Simulation summary

* Ba$_3$SrN$_4$Cl$_2$ (P1, No. 1): PBEsol density of electronic states g(E) within roughly 0.4 eV on either side of the Fermi level 0.387 states/eV per atom, Hill-averaged shear modulus G$_H$ 21.94 GPa, VRH Young's modulus 56.48 GPa, highest Γ-point phonon frequency of the simulation cell 1311 1/cm, mixing energy relative to Sr$_2$N$_2$Cl and Ba$_2$N$_2$Cl in the C2/c structure 6.270 meV per atom, Poisson's ratio (Hill) 0.287
* BaCo$_2$Sb$_2$ (Fmmm, No. 69): PBEsol density of electronic states g(E) within roughly 0.4 eV on either side of the Fermi level 0.794 states/eV per atom, spin polarisation in the vicinity of the Fermi level -13.41 %, largest atomic spin magnetic moment 0.852 Bohr magnetons
* Sb$_4$Se$_3$ (R$\bar{3}$m, No. 166): rMS-RPBEl density of electronic states g(E) within roughly 0.4 eV on either side of the Fermi level 0.118 states/eV per atom
* Pt$_3$Ag$_2$ (C2/m, No. 12): r²SCAN density of electronic states g(E) within roughly 0.4 eV on either side of the Fermi level 0.747 states/eV per atom
* Nb$_2$VBi (P4/mmm, No. 123): r²SCAN density of electronic states g(E) within roughly 0.4 eV on either side of the Fermi level 0.659 states/eV per atom, highest Γ-point phonon frequency of the simulation cell 263.4 1/cm
* In3V2NiSe6 (P-62m): LDA density of electronic states g(E) within roughly 0.4 eV on either side of the Fermi level 0.863 states/eV per atom, largest atomic spin magnetic moment 0.000 Bohr magnetons, spin polarisation in the vicinity of the Fermi level 20.80 %
* TiMo$_3$Si$_2$C$_6$ (P3m1, No. 156): r²SCAN density of electronic states g(E) within roughly 0.4 eV on either side of the Fermi level 0.417 states/eV per atom
* Sc$_2$ZnAl$_3$ (P6$_3$/mmc, No. 194): PBEsol density of electronic states g(E) within roughly 0.4 eV on either side of the Fermi level 0.697 states/eV per atom, Hill-averaged shear modulus G$_H$ 66.50 GPa, VRH Young's modulus 160.6 GPa, elastic constant C$_{11}$ 188.0 GPa, elastic constant C$_{12}$ 46.72 GPa, elastic constant C$_{13}$ 46.16 GPa
* Sc2MnAgC (P4/mmm), +1% uniaxial strain along [001]: PBEsol density of electronic states g(E) within roughly 0.4 eV on either side of the Fermi level 0.712 states/eV per atom, highest Γ-point phonon frequency of the simulation cell 720.7 1/cm, largest atomic spin magnetic moment 2.177 Bohr magnetons, elastic strain energy 0.980 meV per atom, uniaxial tensile stress (negative in compression) 2.310 GPa
* Ni$_5$PdSn$_2$ (I4/mmm, No. 139): SOGGA11 density of electronic states g(E) within roughly 0.4 eV on either side of the Fermi level 1.034 states/eV per atom, mixing energy relative to Pd$_3$Sn and Ni$_3$Sn in the Pm$\bar{3}$m structure 9.738 meV per atom
* La3Y3Bi3Te2Se (Cm), at 4 GPa: PBEsol density of electronic states g(E) within roughly 0.4 eV on either side of the Fermi level 0.447 states/eV per atom
* Ag$_4$Sn (I4/m, No. 87): r2SCAN+rVV10 density of electronic states g(E) within roughly 0.4 eV on either side of the Fermi level 0.266 states/eV per atom
* LaPrSc2Pt4Zn2 (C222): r²SCAN density of electronic states g(E) within roughly 0.4 eV on either side of the Fermi level 0.858 states/eV per atom, spin polarisation in the vicinity of the Fermi level 27.47 %, largest atomic spin magnetic moment 2.106 Bohr magnetons, mixing energy relative to LaScPt$_2$Zn and PrScPt$_2$Zn in the I$\bar{4}$m2 structure 9.984 meV per atom
* La$_4$Pt$_3$O$_8$ (I4/mmm, No. 139), using the La$_4$Ni$_3$O$_8$ cell parameters: HSE06 density of electronic states g(E) within roughly 0.4 eV on either side of the Fermi level 0.178 states/eV per atom
* SnPb$_5$C$_4$Ge$_2$ (P1, No. 1): PBEsol density of electronic states g(E) within roughly 0.4 eV on either side of the Fermi level 0.201 states/eV per atom, highest Γ-point phonon frequency of the simulation cell 525.8 1/cm, mixing energy relative to Pb$_3$C$_2$Ge and Sn$_3$C$_2$Ge in the Imm2 structure 1.765 meV per atom
* La$_3$SnO$_2$ (Fmmm, No. 69): LDA density of electronic states g(E) within roughly 0.4 eV on either side of the Fermi level 0.467 states/eV per atom